DFT results

Crystal; Symmetry; Case; Theory; Cell volume per atom [Å^3/atom]
Y₄MnIn; F4̄3m; -; DFT-PBE; 26.9
ordered Ga₀.₆₂₅Al₀.₃₇₅As; P3m1; P3m1 ordering, 25% unlike pairs; DFT-PBE; 23.7
InSe (indium monoselenide); P6₃/mmc; initialized in the wurtzite phase; PBE+D3; 31.0
In₃GaAs₃Sb; Amm2; -; DFT-PBEsol; 28.4
Mn3Pt20P6; Fm-3m; -; DFT-PBE; 15.5
RuPt; R3̄m; -; TPSS; 14.4
In₄GaBP₆; Cm; -; DFT-PBEsol; 21.8
Pb3SnTi2O9; Cmmm; at 3 GPa; DFT (r2SCAN); 12.5